crystal & space group & system & method & DOS within ~0.4 eV of EF [states/eV per atom] \\
\hline
Si8 Ta2 Ti1 Zr1 & Amm2, No. 38 & - & OFR2 & 0.412 \\
N7 Ti4 Zr3 & R-3m, No. 166 & C_N (site 4 of 4), 4.76% C doping & DFT (r2SCAN) & 0.373 \\